CaPt3Y4 (I4/mcm) by r2SCAN => magnetic moment 0.00 μB/atom
AsIn3Se3 (Pm) by r2SCAN+rVV10 => magnetic moment 0.00 μB/atom
Li3Nb4O8 (P-3m1) by r2SCAN => magnetic moment 0.00 μB/atom
Hf5Hg3Re3 (P4/nmm) by r2SCAN => magnetic moment 0.00 μB/atom
rhombohedral BaO3Ti by r2SCAN => magnetic moment 0.00 μB/atom
Bi23GdS6Se29Te (Cm) by r2SCAN+rVV10 (remark: the magnetic order is undecided) => magnetic moment 0.12 μB/atom
Al3O6V (R32) by r2SCAN+U => magnetic moment 0.00 μB/atom
O6Sr3W (R-3) by r2SCAN => magnetic moment 0.00 μB/atom
SbAsTe2S (P21/c) by HSE06+D3 => magnetic moment 0.00 μB/atom
GeLa2NiO6 (P21/c) by r2SCAN+U => magnetic moment 0.00 μB/atom
CaGeO3 (R-3) by HSE06 => magnetic moment 0.00 μB/atom
Zn2GaO3F (P41) by r2SCAN => magnetic moment 0.00 μB/atom